Calculations on a Mg-on-Al substitution adjacent to a vacant Al site (Mg_{Al}–Va_{Al}) in wurtzite AlN in P63mc, hexagonal (net spin 2 μB at charge 0 and 3 μB at charge -1) with HISS (remark: the spin is unsure; may be a broken-symmetry spin state) yield a configuration coordinate displacement ΔQ for the 0/-1 transition of 1.26 amu^½ Å and a max. atomic displacement, 0/-1 of 0.14 Å.
With r2SCAN+rVV10, we obtain for α-quartz SiO2(10-10) with 7.6 vicinal silanols per nm², after adsorbing 1.5 HCl per nm² (1.31 nm² cell) (remark: from a provisional projection) a bond-averaged H-Cl ICOHP for added H atoms with Cl coordination number 1 of -7.26 eV and a mean ICOBI per H–Cl bond, added H with 1 Cl neighbours of 0.77.
Calculations on a surface Ge atom (bonded to 3 Ge, and to N of the adsorbate; 0.6 Å below the adsorbate-free surface's top heavy atom; one of 2 alike) beside intact adsorbed Ti(NMe2)4 on Ge(100)-p(2×2) (clean, buckled dimers) (coverage 0.78 per nm²) with r2SCAN on r2SCAN+rVV10 geometries yield a Ge Bader charge (ground state) of 0.33 e and a Bader charge on Ge in the core-hole state, including the charge of the hole of 0.11 e.
Calculations on a Li-on-Ga substitution adjacent to a Mg-on-Ga substitution (Li_{Ga}–Mg_{Ga}) in wurtzite GaN in P63mc, hexagonal (charge -1, spin 1, about Cs symmetry, nucleus: Li with 4 N at 1.93 to 2.27 Å, part of the defect, 2.19 Å from the atom with the most spin) with r2SCAN on HSE06 geometries yield a ⁷Li isotropic hyperfine coupling constant of -7.41 MHz, an axial component b of the ⁷Li hyperfine tensor (A∥ = A_iso + 2b) of -1.49 MHz, a ⁷Li quadrupole coupling constant (QCC) of 0.35 MHz and a spin-up minus spin-down electron count in the atom's Voronoi cell of 0.055 electrons.
Calculations on the aqueous conversion of [Ge(C3H2O4)2(OH)(H2O)]⁻ (octahedral, singlet, ligand bound by 4 carboxyl O) to [Ge(C3H2O4)2(OH)]⁻ (trigonal bipyramidal, singlet, ligand bound by 4 carboxyl O) (balanced by liquid water; ligand, in any protonation state: malonate) with r2SCAN-D4/SMD//B3LYP-D4 with no outer waters (remark: not checked against measurements) yield a standard Gibbs energy change at 25 °C of 9.2 kJ mol⁻¹.
Calculations on a Si-on-C antisite defect adjacent to a Si-on-C antisite defect (Si_{C}–Si_{C}) in 4H-SiC (4H polytype, charge +1, spin 1/2, on the hexagonal site of C and the hexagonal site of C, about Cs symmetry, nucleus: Si with 4 Si at 2.17 to 2.22 Å, part of the defect and with the most spin, mean of 2 alike) with PBEsol on HSE06 geometries (remark: the isotropic part lacks core polarization) yield a ²⁹Si a_iso of -29.2 MHz and a b(²⁹Si) (A∥ = a + 2b) of -25.1 MHz.
With DD-PBE0 on HSE06 geometries, we obtain for a Ni-on-Hf substitution (Ni_{Hf}) in hafnon (HfSiO4) (charge -1, spin 3/2, about Cs symmetry, nucleus: O with 1 Si at 1.62 Å, 1 Ni at 2.13 Å and 1 Hf at 2.21 Å, 2.13 Å from the atom with the most spin) an isotropic hyperfine parameter a for ¹⁷O of -18.0 MHz, an electron–nuclear dipolar coupling constant T for ¹⁷O (A∥ = A_iso + 2T) of -3.62 MHz, a CQ(¹⁷O) of 3.73 MHz and a spin-up minus spin-down electron count in the atom's Voronoi cell of 0.052 electrons.
Calculations on a single Pt adatom at an A step (with a square microfacet) of Ir(111) with transition-state theory on r2SCAN+rVV10 (remark: this method missed its lab check on barriers) yield a per-path rate constant for adatom hopping on the terrace at 25 °C of 1.2e+07 s⁻¹, a per-path rate constant for adatom hopping on the terrace at 100 °C of 1.3e+08 s⁻¹, a per-path rate constant for adatom hopping on the terrace at 250 °C of 1.9e+09 s⁻¹ and a per-path rate constant for adatom hopping on the terrace at 400 °C of 8.8e+09 s⁻¹.
Calculations on the etch step *MoF5 + *F → MoF6(g) (the Mo is an adatom, and takes F from the terrace) on Mo(110) with 8.0 F per nm² on its terrace (1.12 nm² cell) with r2SCAN+rVV10 (remark: not checked against measurements) yield a ΔE to the separated products of 4.75 eV.
Calculations on an ordered monolayer of the aminosilane C14H16F17NSi (O-H* + R-SiMe2(NMe2) → O-SiMe2R* + HNMe2, R = 1H,1H,2H,2H-perfluorodecyl) on hydroxylated rutile SnO2(110), with 4.7 terminal OH and 4.7 bridging OH per nm² (3.11 molecules per nm², 2 per cell) with rev-vdW-DF2 (remark: this kind of calculation missed its lab check; sensitive to the slab's thickness; such tilts were far too large) yield a mean tilt angle θ of the tails relative to the surface normal of 28.5 degrees.
Calculations on a surface Ga atom (bonded to 3 As, and to S of the adsorbate; 0.2 Å below the adsorbate-free surface's top heavy atom) beside the adsorbed product of the step H2S → SH* + H* (H2S dissociates at a bond to H) on bare GaAs(110) (coverage 0.74 per nm²) with r2SCAN on r2SCAN+rVV10 geometries (remark: the product may have lower forms) yield a Ga Bader charge (ground state) of 0.87 e and a Bader charge on Ga in the core-hole state, including the charge of the hole of 0.86 e.
Calculations on the ligand transfer F* + Si(CH3)3(OCH3) → OCH3* + SiF(CH3)3, which hands OCH3 to a top Li atom (originally bonded to 5 F) on (100) facet of LiF (1.18 nm² cell) with HSE06-D3(BJ)//r2SCAN+rVV10 (remark: r2SCAN+rVV10 missed its lab check on barriers; a lower path may exist; a surface atom is also pulled from its site) yield an E(TS) − E(adsorbed state) of 2.21 eV, a saddle-point energy relative to the separated reactants of 1.44 eV and an ETS − E_products(ads) of 0.23 eV.
With a mean-field microkinetic model on optB88-vdW//rev-vdW-DF2 (worse than guessing on published processes), we obtain for thermal ALD of CoAl on Al/Co-terminated CoAl(110) from Co(iPr-amd)2, then Al(CH3)2Cl, then H2 (doses: 10 Pa for 2 s then 100 Pa for 10 s then 100 Pa for 10 s, with 5 s purges, iPr-amd: N,N'-diisopropylacetamidinate) (remark: this model missed its lab check; the window may not be saturated; the precursor already loosens a ligand as it lands; the model has no sink for the precursor's carbon, so any that stays limits growth) a bottom of the ALD process temperature window, scan of 50–400 °C of 350 °C.
Calculations on an O atom (bonded to 2 Ga and 1 Zn; 2.81 Å from the defect) at interstitial H (charge -1; as H on metal; nearest metals Zn at 1.6 Å, Zn at 1.8 Å, Ga at 3.1 Å, Ga at 3.2 Å and Zn at 3.3 Å) in amorphous Ga-Zn-O with Ga:Zn = 1:1 with LAK on r2SCAN geometries (remark: such values missed their lab check; a learned potential made the glass; usually not the lowest form at this charge) yield a C_Q(¹⁷O) of 5.52 MHz.
With r2SCAN meta-GGA, we obtain for interstitial K in zinc-blende AlP in F-43m a potassium Bader net charge at a total defect charge of +1 of 0.54 e.
Calculations on the transition state for gas-phase oxidative addition of H2S to RhCl(CO) to give RhH(SH)Cl(CO) (triplet path) with ωB97X-D3(BJ) yield a length of the S-H bond being cleaved of 1.84 Å, an order of the breaking sulfur-hydrogen bond from Mayer analysis of 0.33, an incipient Rh–S bond distance of 2.30 Å, a MBO(Rh···S) for the bond being formed of 0.81, an incipient Rh–H bond distance of 1.63 Å and a MBO(Rh···H) for the bond being formed of 0.59.
With transition-state theory on r2SCAN+rVV10, we obtain for the reaction O-H* + V(NMe2)4 → O-V(NMe2)3* + HNMe2 (first ligand exchange) on monoclinic HfO2(-111) with hydroxyl coverages of 2.3 OH/nm² (terminal) and 2.3 OH/nm² (bridging) (1.31 nm² cell) (remark: this method missed its lab check on barriers; a lower path may exist) a log10 of the rate coefficient in s⁻¹ for crossing the barrier out of the adsorbed state at 100 °C of 9.6, a log10 of the rate coefficient in s⁻¹ for crossing the barrier out of the adsorbed state at 200 °C of 10.3, a log10 of the rate coefficient in s⁻¹ for crossing the barrier out of the adsorbed state at 300 °C of 10.7 and a log10 of the rate coefficient in s⁻¹ for crossing the barrier out of the adsorbed state at 400 °C of 11.0.
Calculations on cubic zinc-blende Zn0.67Mg0.33O with In substituted on 12.5% of the cation sites and 6.25% of the cation sites left vacant for charge compensation (stress-free, one quasi-random Zn23Mg16In6O48 cell) with HSE06 on r2SCAN+rVV10 geometries (remark: this method missed its lab check) yield a calculated band-gap energy (counting any defect levels) of 2.45 eV.
Calculations on RuSi in Pm-3m, cubic (in tension along [221], other stresses relaxed) with r2SCAN meta-GGA (remark: past the first instability in r2SCAN) yield a transverse strain perpendicular to the loading direction and to [1-10] at 22.5% tensile strain of -4.9 %, a transverse strain perpendicular to the loading direction and to [1-10] at 25% tensile strain of -5.4 %, a transverse strain perpendicular to the loading direction and to [1-10] at 27.5% tensile strain of -6.0 % and a transverse strain perpendicular to the loading direction and to [1-10] at 30% tensile strain of -6.5 %.
Calculations on I transfer to the surface (SiH2I2* → SiH2I* + I*) on the Si-terminated (112) slab of tetragonal WSi2 with a preadsorbed Br layer of 6.4 atoms nm⁻² (1.24 nm² cell) with rev-vdW-DF2 (remark: this method missed its lab check on clean surfaces' barriers; the surface itself rearranges; the layer rearranges into a higher form than its reference, and a lower one may exist; the layer has a lower arrangement that the search missed) yield a reverse Ea relative to isolated adsorbed products of 1.50 eV.
Calculations on the reaction Ni(CH2CHCH2)(Cp)* → Ni(CH2CCH2)(Cp)* + H* on Si-terminated NiSi2(111) precovered with 5.2 I per nm² (1.15 nm² cell) with harmonic transition-state theory on rev-vdW-DF2 (remark: this method missed its lab check on clean surfaces' barriers; may be too fast, as any rise to the separated fragments isn't counted) yield a log10 of the rate constant of the forward reaction in s⁻¹ at 200 °C of 3.9, a log10 of the rate constant of the forward reaction in s⁻¹ at 300 °C of 5.5 and a log10 of the rate constant of the forward reaction in s⁻¹ at 400 °C of 6.6.
With r2SCAN+rVV10, we obtain for acetic acid adsorbed on bare β-Si3N4(10-10) (coverage 0.76 per nm², intact) (remark: at best metastable, as a reacted form is lower in r2SCAN+rVV10; a bond of the surface opens) a Bader charge on the adsorbate (net, positive for electron loss) of -1.50 e and a ΔE_vac on adsorption of -0.15 eV.
Calculations on a Sr-on-In substitution (Sr_{In}) in ZnInGaO4 in R3m, rhombohedral (ordered model, charge -1, no free-carrier scattering, 1e20 defects/cm³) with r2SCAN + T-matrix and Boltzmann transport (remark: this method missed its lab check on dopants that give free carriers; the real, disordered material conducts heat much less well) yield an average defect scattering rate of 0.5 THz phonons from mass contrast alone of 0.00089 ns⁻¹, an average defect scattering rate of 1 THz phonons from mass contrast alone of 0.014 ns⁻¹, an average defect scattering rate of 1.5 THz phonons from mass contrast alone of 0.076 ns⁻¹, an average defect scattering rate of 2 THz phonons from mass contrast alone of 0.20 ns⁻¹, an average defect scattering rate of 3 THz phonons from mass contrast alone of 12 ns⁻¹ and an average defect scattering rate of 4 THz phonons from mass contrast alone of 5.1 ns⁻¹.
With r2SCAN molecular dynamics, we obtain for the recoil ejection of TiCl from the surface of clean TiN(100) after replacing N with 3 Cl at 2.8 nm⁻² (kick along the outward normal to the group TiCl as a whole with ligands that it shared with its neighbours, which has 1 Ti-N, 3 Ti-Cl and 1 Cl-Ti bonds to the surface and whose Ti lies 0.48 Å below the highest atom, 0.71 nm² cell at 0 K) (remark: not checked against measurements; the threshold for a recoil of one of its atoms alone could be quite different) an energy threshold for recoil-induced ejection (E_thr) of 10.3 eV and a recoil-threshold to frozen-atom-removal energy ratio of 1.33.